Calculated properties

When strontium lanthanum gallate (I4mm, no. 107) (-1.5% equibiaxial strain in (110)) is calculated with vdW-DF-cx, the volume is 13 Å³/atom.
When La4Ti3O12 (R-3, no. 148) is calculated with PBE (remark: doubtful), the hole mass (harmonic mean over directions) is 1.344 m_e.
When LiInPb2O6 (Pmm2, no. 25) is calculated with PBEsol, the volume is 15 Å³/atom.
We ran LDA on Ti2Pd2GeSi (Pmn2_1, no. 31) (remark: doubtful: it includes the strain energy of another functional's geometry) and found that its formation energy is -0.8 eV/atom.
When Ba2ZrTiO6 (Fm-3m) is calculated with BLYP, the formation energy is -3.3 eV/atom.
We ran PBE+D3(BJ) on zirconium(IV) selenide (P-3m1, no. 164) (-4.5% axial strain in the [11-20] direction) and found that its mean transverse strain is 0.757 %.
When Rb2MnTe2 (Ibam, no. 72) is calculated with PBEsol, the hole mass (harmonic mean over directions) is 0.659 m_e and the largest spin moment on one atom is 4.068 μB.
We ran PBE0@PBE on GeBi4Te7 (P-3m1, no. 164) and found that its calculated smallest direct gap is 1.129 eV. In experiments on it, the band gap is 0.21 eV (electrical resistivity).
We ran PBEsol on zinc-blende SnGe and found that its bulk modulus is 52 GPa.
We ran PBE on GeSi3O8 (C2/m, no. 12) (-1.5% equibiaxial strain in (100)) and found that its mean electron effective mass is 0.44 m_e.
We ran PET-OMat-S (machine-learned potential) on AgInSSe (Cc, no. 9) and found that its formation energy is -0.4 eV/atom.
When HfTi3Si4 (Pmmm, no. 47) is calculated with PBE (remark: doubtful: it includes the strain energy of another functional's geometry), the formation energy is -0.5 eV/atom.
When rock-salt HfC (Fm-3m) is calculated with PBEsol (remark: without LO-TO splitting), the highest zone-center phonon frequency is 451 cm-1.
When IrNiGeSi (Pmc2_1, no. 26) is calculated with MACE-MPA-0 (machine-learned potential), the bulk modulus is 169 GPa.
We ran optB88-vdW on cubic barium metastannate and found that its formation energy is -2.6 eV/atom.
We ran GFN1-xTB (tight binding) on Ga4SbP3As2 (Cm) (+1% biaxial strain in the (001) plane) and found that its volume is 24 Å³/atom.